First-principles data

DFT-r2SCAN predicts that the (100) surface of NbWMo3 (I4mm) (7.9 Å film) has a mean nearest-neighbor separation of 2.648 angstrom, a film thickness t from the outermost nuclear positions of 6.187 angstrom and a minimum distance between any two atoms of 2.535 angstrom.
MACE-MPA-0 (machine-learned potential) gives PtNiSb4 (platinum nickel antimonide) (#10) (remark: without LO-TO splitting) a highest phonon wavenumber at q = 0 (without LO–TO splitting) of 233 1/cm.